crystal  space group  theory  remark  ΔH_mix relative to Sb4Se3Te3 (P2/m) and Sb4Se3S3 (P2/m) [meV per atom]
Sb4Se3TeS2  Pm  LDA (VWN)  doubtful: it includes the strain energy of another functional's geometry  -6.027